Computed values

| Formula | Case | Functional | Remark | Initial-state energy (molecule next to the bond) referenced to the free gas and the bare glass [eV] |
|---|---|---|---|---|
| borosilicate glass (Si₃₀B₈O₇₂ model, Si:B = 15:4) | reaction B-O + HF → B-F + H-O of one molecule with one B-O bond, one typical site, d(B–O) = 1.36 Å, ∠B–O–Si = 125°, attacked B coordination 3 O, leaving O coordination 1 B + 1 Si | r2SCAN on r2SCAN+rVV10 geometries | not checked against measurements; the glass is a bond-switching model | -0.33 |
| Si₃₆N₂₂C₂₈H₅₄ model of a-SiCN:H at 39 at% H | reaction Si-N + H2 → Si-H + H-N of one molecule with one Si-N bond, one representative bond, length 1.78 Å, reacting Si center with 3 N and 1 C neighbors, departing N with 3 Si at 120° and 125° relative to the bond | r2SCAN+rVV10 | not checked against measurements; the glass is a bond-switching model | -0.08 |